Calculated properties

Compound; System; Method; Remark; Shortest Ta-Ta internuclear distance in the cluster [angstrom]; d_min(N_surf) [angstrom]; sum of the Bader charges of the cluster atoms [e]; Total Hirshfeld spin moment of the cluster [Bohr magnetons]; E_adh (vs. isolated cluster at its as-adsorbed geometry, positive if bound) [eV]
4-atom Ta cluster on the bare ZrN(100) surface; most favorable stacked or standing-up configuration; r2SCAN+rVV10; the program warned about an electronic state; 2.44; 2.08; -0.21; 2.7; 7.90